Simulation summary

O on As's site next to Sn on Ga's site in zinc-blende GaAs [F-43m] (charge +1, spin 1/2, about C3v symmetry, nucleus: As with 4 Ga at 2.45 to 2.46 Å, 6.26 Å from the atom with the most spin, mean of 3 alike) was studied in HSE (remark: this charge is never the stable one; the isotropic part lacks core polarization; in a test radical the isotropic part was over 25% off the all-electron value), where its arsenic-75 hyperfine tensor eigenvalue with the smallest absolute value equals 14.2 MHz, its ⁷⁵As A-tensor principal value (second largest in magnitude) equals 15.2 MHz and its principal HFCC A(⁷⁵As), greatest in magnitude equals 37.9 MHz.